Calculated properties

At the optB88-vdW//rev-vdW-DF2 level, the reaction Ni(iPr-amd)2(g) + 3/4 [AlH(CH3)2]2(g) → NiAl(s) + 1/2 Al(CH3)3(g) + 2 CH3CH(CH3)NC(CH3)NC(CH3)CH3(g) + H2(g) + 3/2 CH4(g) (iPr-amd: N,N'-diisopropylacetamidinate) (remark: this method missed its lab check, putting depositions too far uphill) shows a ΔE_el for the reaction of -0.76 eV, a reaction free energy ΔG(T = 200 °C, p_i = 1 bar for each gas) of -3.37 eV, a reaction free energy ΔG(T = 300 °C, p_i = 1 bar for each gas) of -3.86 eV and a reaction free energy ΔG(T = 400 °C, p_i = 1 bar for each gas) of -4.35 eV.

At the PBEsol level, a single adsorbed aluminum atom on (110)-oriented copper strained 3% in biaxial tension (remark: the same calculation in r2SCAN+rVV10 missed its lab check on metal adatoms; the adatom is metastable, as it's lower once it enters or rearranges the surface) shows an E_ad, free-atom reference (negative for exothermic adsorption) of -4.188 eV.